Computed values

Formula & Symmetry & Theory & Result \\
\hline
Rh$_{2}$InP & No. 59 & DFT (r2SCAN) & V$_{zz}$(Rh) 6.47 ×10²¹ V/m²; EFG asymmetry (Rh) 0.52; V$_{zz}$(In) -9.16 ×10²¹ V/m²; EFG asymmetry (In) 0.56; modulus of the indium nuclear quadrupole coupling e²Qq/h 171 MHz; In NQR frequency ν$_{NQR}$ (highest line) 27.8 MHz \\
Er2Al3Si2 & C2/m & DFT (r2SCAN) & V$_{zz}$(Si) 1.96 ×10²¹ V/m²; EFG asymmetry (Si) 0.57 \\
Ni2Rh5Ir2 & P-1 & DFT (r2SCAN) & V$_{zz}$(Ni) -0.97 ×10²¹ V/m²; EFG asymmetry (Ni) 0.28; modulus of the nickel nuclear quadrupole coupling e²Qq/h 3.80 MHz; Ni NQR frequency ν$_{NQR}$ (highest line) 1.93 MHz \\
Pt2Se3S & P-3m1 & r2SCAN+rVV10 & V$_{zz}$(Se) -6.53 ×10²¹ V/m²; EFG asymmetry (Se) 0.07; V$_{zz}$(S) -7.47 ×10²¹ V/m²; EFG asymmetry (S) 0.00; modulus of the sulfur nuclear quadrupole coupling e²Qq/h 12.5 MHz; S NQR frequency ν$_{NQR}$ (highest line) 6.27 MHz \\
NbVFe & No. 74 & DFT (r2SCAN) & V$_{zz}$(Nb) -0.97 ×10²¹ V/m²; EFG asymmetry (Nb) 0.77; modulus of the niobium nuclear quadrupole coupling e²Qq/h 7.51 MHz; Nb NQR frequency ν$_{NQR}$ (highest line) 1.19 MHz; V$_{zz}$(V) -1.03 ×10²¹ V/m²; EFG asymmetry (V) 0.14 \\
BaCuAl$_{2}$ & No. 166 & DFT (r2SCAN) & V$_{zz}$(Ba) -9.00 ×10²¹ V/m²; EFG asymmetry (Ba) 0.00; modulus of the barium nuclear quadrupole coupling e²Qq/h 51.3 MHz; Ba NQR frequency ν$_{NQR}$ (highest line) 25.7 MHz; V$_{zz}$(Cu) 1.73 ×10²¹ V/m²; EFG asymmetry (Cu) 0.00 \\
Mn$_{2}$C & No. 60 & DFT (r2SCAN) & V$_{zz}$(Mn) -3.59 ×10²¹ V/m²; EFG asymmetry (Mn) 0.39; modulus of the manganese nuclear quadrupole coupling e²Qq/h 28.6 MHz; Mn NQR frequency ν$_{NQR}$ (highest line) 8.34 MHz; V$_{zz}$(C) -0.33 ×10²¹ V/m²; EFG asymmetry (C) 0.62 \\
C$_{8}$H$_{8}$Br$_{2}$ & No. 14 & r2SCAN+rVV10 & V$_{zz}$(Br) 73.3 ×10²¹ V/m²; EFG asymmetry (Br) 0.12; modulus of the bromine nuclear quadrupole coupling e²Qq/h 547 MHz; Br NQR frequency ν$_{NQR}$ (highest line) 274 MHz \\
LiRhTiO4 & Imma & DFT (r2SCAN) & V$_{zz}$(Ti) 1.82 ×10²¹ V/m²; EFG asymmetry (Ti) 0.52; modulus of the titanium nuclear quadrupole coupling e²Qq/h 10.9 MHz; Ti NQR frequency ν$_{NQR}$ (highest line) 2.27 MHz \\
PbPtBr$_{6}$ & No. 15 & r2SCAN+rVV10 & V$_{zz}$(Pb) 11.8 ×10²¹ V/m²; EFG asymmetry (Pb) 0.08 \\
Ba$_{2}$Sr$_{3}$Au$_{4}$ & No. 14 & DFT (r2SCAN) & V$_{zz}$(Ba) 3.87 ×10²¹ V/m²; EFG asymmetry (Ba) 0.87; modulus of the barium nuclear quadrupole coupling e²Qq/h 22.1 MHz; Ba NQR frequency ν$_{NQR}$ (highest line) 12.3 MHz \\
KSbIF$_{3}$ & No. 2 & DFT (r2SCAN) & V$_{zz}$(K) -1.11 ×10²¹ V/m²; EFG asymmetry (K) 0.70; modulus of the potassium nuclear quadrupole coupling e²Qq/h 1.62 MHz; K NQR frequency ν$_{NQR}$ (highest line) 0.873 MHz; V$_{zz}$(Sb) -28.5 ×10²¹ V/m²; EFG asymmetry (Sb) 0.35 \\
Nb$_{3}$PtN & No. 63 & DFT (r2SCAN) & V$_{zz}$(N) -0.67 ×10²¹ V/m²; EFG asymmetry (N) 0.10; modulus of the nitrogen nuclear quadrupole coupling e²Qq/h 0.331 MHz; N NQR frequency ν$_{NQR}$ (highest line) 0.257 MHz \\
Fe$_{3}$Ga$_{2}$ & No. 166 & DFT (r2SCAN) & V$_{zz}$(Fe) -5.10 ×10²¹ V/m²; EFG asymmetry (Fe) 0.31 \\
La$_{3}$CoIn & No. 221 & DFT (r2SCAN) & V$_{zz}$(La) 19.1 ×10²¹ V/m²; EFG asymmetry (La) 0.00; modulus of the lanthanum nuclear quadrupole coupling e²Qq/h 95.3 MHz; La NQR frequency ν$_{NQR}$ (highest line) 20.4 MHz; V$_{zz}$(Co) 0.00 ×10²¹ V/m²; V$_{zz}$(In) 0.00 ×10²¹ V/m² \\
Pt9Zn2In & P4/mmm & DFT (r2SCAN) & V$_{zz}$(Zn) -0.13 ×10²¹ V/m²; EFG asymmetry (Zn) 0.00; modulus of the zinc nuclear quadrupole coupling e²Qq/h 0.369 MHz; Zn NQR frequency ν$_{NQR}$ (highest line) 0.111 MHz; V$_{zz}$(In) 1.39 ×10²¹ V/m²; EFG asymmetry (In) 0.00 \\
Ag2Po & P21/c & DFT (r2SCAN) & V$_{zz}$(Po) 17.9 ×10²¹ V/m²; EFG asymmetry (Po) 0.53 \\
LaCo$_{3}$SiB & No. 191 & DFT (r2SCAN) & V$_{zz}$(B) -0.05 ×10²¹ V/m²; EFG asymmetry (B) 0.00; modulus of the boron nuclear quadrupole coupling e²Qq/h 0.051 MHz; B NQR frequency ν$_{NQR}$ (highest line) 0.025 MHz \\
RbNaAg2Se2 & P-3m1 & r2SCAN+rVV10 & V$_{zz}$(Rb) -1.76 ×10²¹ V/m²; EFG asymmetry (Rb) 0.00; modulus of the rubidium nuclear quadrupole coupling e²Qq/h 5.68 MHz; Rb NQR frequency ν$_{NQR}$ (highest line) 2.84 MHz; V$_{zz}$(Na) 0.28 ×10²¹ V/m²; EFG asymmetry (Na) 0.00 \\
Y$_{4}$Ir$_{7}$Ga$_{6}$ & No. 229 & DFT (r2SCAN) & V$_{zz}$(Y) 11.3 ×10²¹ V/m²; EFG asymmetry (Y) 0.00; V$_{zz}$(Ga) -0.80 ×10²¹ V/m²; EFG asymmetry (Ga) 0.00; modulus of the gallium nuclear quadrupole coupling e²Qq/h 3.31 MHz; Ga NQR frequency ν$_{NQR}$ (highest line) 1.66 MHz \\
Ba$_{2}$ZnSi$_{3}$ & No. 69 & DFT (r2SCAN) & V$_{zz}$(Zn) 5.30 ×10²¹ V/m²; EFG asymmetry (Zn) 0.09; modulus of the zinc nuclear quadrupole coupling e²Qq/h 15.6 MHz; Zn NQR frequency ν$_{NQR}$ (highest line) 4.68 MHz \\
Sr$_{4}$Au$_{3}$Sn & No. 25 & DFT (r2SCAN) & V$_{zz}$(Sn) 6.77 ×10²¹ V/m²; EFG asymmetry (Sn) 0.46 \\
Sr$_{2}$PtAl & No. 38 & DFT (r2SCAN) & V$_{zz}$(Al) 2.58 ×10²¹ V/m²; EFG asymmetry (Al) 0.65; modulus of the aluminum nuclear quadrupole coupling e²Qq/h 9.13 MHz; Al NQR frequency ν$_{NQR}$ (highest line) 2.56 MHz \\
KCdBr$_{2}$Cl & No. 11 & r2SCAN+rVV10 & V$_{zz}$(Cl) 10.3 ×10²¹ V/m²; EFG asymmetry (Cl) 0.14; modulus of the chlorine nuclear quadrupole coupling e²Qq/h 20.4 MHz; Cl NQR frequency ν$_{NQR}$ (highest line) 10.2 MHz \\